Computed values

[derived from the RPA on formation and cohesion (on r2SCAN's orbitals)] MgSnP2 [I-42d]: heat of formation per weight by the RPA = 0.851 kJ/g
[derived from the RPA on formation and cohesion (on r2SCAN's orbitals)] BeGeP2 [I-42d]: heat of formation per weight by the RPA = 1.039 kJ/g
[derived from the RPA on formation and cohesion (on r2SCAN's orbitals)] Hf3GeC2 [P63/mmc]: heat of formation per weight by the RPA = 0.870 kJ/g
[derived from the RPA on formation and cohesion (on r2SCAN's orbitals)] RhFeS4 [P21/c]: heat of formation per weight by the RPA = 0.963 kJ/g
[derived from the RPA on formation and cohesion (on r2SCAN's orbitals)] CoHfAs [Pnma]: heat of formation per weight by the RPA = 0.755 kJ/g
[derived from the RPA on formation and cohesion (on r2SCAN's orbitals)] Nb3SeS3 [P63/m]: heat of formation per weight by the RPA = 1.725 kJ/g
[derived from the RPA on formation and cohesion (on r2SCAN's orbitals)] VTiC [I-42d]: heat of formation per weight by the RPA = 1.517 kJ/g
[derived from the RPA on formation and cohesion (on r2SCAN's orbitals)] CaSrP2 [P-62m]: heat of formation per weight by the RPA = 2.472 kJ/g
[derived from the RPA on formation and cohesion (on r2SCAN's orbitals)] LaCaC [R3m]: heat of formation per weight by the RPA = 0.01 kJ/g